{"formula": "non-crystalline HfO2-Y2O3-TiO2 (25.5 mol% TiO2 and 21.2 mol% Y2O3, balance HfO2)", "xc": "r²SCAN+rVV10", "remark": "a learned potential made the glass", "harmonic specific heat at 500 K [J g⁻¹ K⁻¹]": 0.425, "harmonic specific heat at 600 K [J g⁻¹ K⁻¹]": 0.439}
{"formula": "a-Fe71Nb12P17", "xc": "r²SCAN", "remark": "a learned potential made the glass", "harmonic specific heat at 100 K [J g⁻¹ K⁻¹]": 0.235, "harmonic specific heat at 150 K [J g⁻¹ K⁻¹]": 0.318, "harmonic specific heat at 200 K [J g⁻¹ K⁻¹]": 0.362, "harmonic specific heat at 250 K [J g⁻¹ K⁻¹]": 0.388, "harmonic specific heat at 300 K [J g⁻¹ K⁻¹]": 0.403, "harmonic specific heat at 400 K [J g⁻¹ K⁻¹]": 0.419}
{"formula": "a-Hf28Ni66Si6", "xc": "r²SCAN", "remark": "a learned potential made the glass", "harmonic specific heat at 100 K [J g⁻¹ K⁻¹]": 0.171, "harmonic specific heat at 150 K [J g⁻¹ K⁻¹]": 0.217, "harmonic specific heat at 200 K [J g⁻¹ K⁻¹]": 0.239, "harmonic specific heat at 250 K [J g⁻¹ K⁻¹]": 0.251, "harmonic specific heat at 300 K [J g⁻¹ K⁻¹]": 0.258, "harmonic specific heat at 400 K [J g⁻¹ K⁻¹]": 0.265}
{"formula": "non-crystalline SiO2-Al2O3-ZrO2 (17.6 mol% Al2O3 and 12.9 mol% ZrO2, balance SiO2)", "xc": "r²SCAN+rVV10", "remark": "a learned potential made the glass; the cells have voids", "harmonic specific heat at 100 K [J g⁻¹ K⁻¹]": 0.242, "harmonic specific heat at 150 K [J g⁻¹ K⁻¹]": 0.385, "harmonic specific heat at 200 K [J g⁻¹ K⁻¹]": 0.505, "harmonic specific heat at 250 K [J g⁻¹ K⁻¹]": 0.605, "harmonic specific heat at 300 K [J g⁻¹ K⁻¹]": 0.688, "harmonic specific heat at 400 K [J g⁻¹ K⁻¹]": 0.809}
{"formula": "non-crystalline Si0.82Al0.18OxNy (N/(N+O) = 0.73)", "xc": "r²SCAN+rVV10", "remark": "a learned potential made the glass", "harmonic specific heat at 500 K [J g⁻¹ K⁻¹]": 0.964, "harmonic specific heat at 600 K [J g⁻¹ K⁻¹]": 1.03}
{"formula": "amorphous Ge29In14Se40Te17", "xc": "r²SCAN+rVV10", "remark": "a learned potential made the glass", "harmonic specific heat at 100 K [J g⁻¹ K⁻¹]": 0.204, "harmonic specific heat at 150 K [J g⁻¹ K⁻¹]": 0.237, "harmonic specific heat at 200 K [J g⁻¹ K⁻¹]": 0.253, "harmonic specific heat at 250 K [J g⁻¹ K⁻¹]": 0.260, "harmonic specific heat at 300 K [J g⁻¹ K⁻¹]": 0.265, "harmonic specific heat at 400 K [J g⁻¹ K⁻¹]": 0.270}
{"formula": "non-crystalline Sb16Se20Te64", "xc": "r²SCAN+rVV10", "remark": "a learned potential made the glass", "harmonic specific heat at 500 K [J g⁻¹ K⁻¹]": 0.211, "harmonic specific heat at 600 K [J g⁻¹ K⁻¹]": 0.212}
{"formula": "a-Cu64P23Ti13", "xc": "r²SCAN", "remark": "a learned potential made the glass; the alloy has partly unmixed", "harmonic specific heat at 500 K [J g⁻¹ K⁻¹]": 0.448, "harmonic specific heat at 600 K [J g⁻¹ K⁻¹]": 0.452}
{"formula": "non-crystalline ZnO-Al2O3-SiO2-SnO2 (14 mol% SiO2, 8.6 mol% SnO2 and 7.5 mol% Al2O3, balance ZnO)", "xc": "r²SCAN+rVV10", "remark": "a learned potential made the glass", "harmonic specific heat at 100 K [J g⁻¹ K⁻¹]": 0.233, "harmonic specific heat at 150 K [J g⁻¹ K⁻¹]": 0.336, "harmonic specific heat at 200 K [J g⁻¹ K⁻¹]": 0.417, "harmonic specific heat at 250 K [J g⁻¹ K⁻¹]": 0.479, "harmonic specific heat at 300 K [J g⁻¹ K⁻¹]": 0.526, "harmonic specific heat at 400 K [J g⁻¹ K⁻¹]": 0.588}
{"formula": "amorphous Si49Al17B17Mg17 oxide", "xc": "r²SCAN+rVV10", "remark": "a learned potential made the glass", "harmonic specific heat at 500 K [J g⁻¹ K⁻¹]": 1.03, "harmonic specific heat at 600 K [J g⁻¹ K⁻¹]": 1.09}
{"formula": "non-crystalline Ge32Se28Te40", "xc": "r²SCAN+rVV10", "remark": "a learned potential made the glass", "harmonic specific heat at 100 K [J g⁻¹ K⁻¹]": 0.192, "harmonic specific heat at 150 K [J g⁻¹ K⁻¹]": 0.222, "harmonic specific heat at 200 K [J g⁻¹ K⁻¹]": 0.236, "harmonic specific heat at 250 K [J g⁻¹ K⁻¹]": 0.244, "harmonic specific heat at 300 K [J g⁻¹ K⁻¹]": 0.248, "harmonic specific heat at 400 K [J g⁻¹ K⁻¹]": 0.253}
{"formula": "non-crystalline Si0.87Ca0.13OxNy (N/(N+O) = 0.43)", "xc": "r²SCAN+rVV10", "remark": "a learned potential made the glass", "harmonic specific heat at 100 K [J g⁻¹ K⁻¹]": 0.223, "harmonic specific heat at 150 K [J g⁻¹ K⁻¹]": 0.372, "harmonic specific heat at 200 K [J g⁻¹ K⁻¹]": 0.503, "harmonic specific heat at 250 K [J g⁻¹ K⁻¹]": 0.615, "harmonic specific heat at 300 K [J g⁻¹ K⁻¹]": 0.708, "harmonic specific heat at 400 K [J g⁻¹ K⁻¹]": 0.849}